Calculated properties

We ran r2SCAN+rVV10 with HSE06 band edges on I4/mmm ZrAl3(101) on R-3m RbTbS2(10-14) (remark: this method failed a lab check: a barrier's change between two metals on one substrate; 4f levels left out) and found that its n-SBH is 0.706 eV and its p-SBH is 2.42 eV.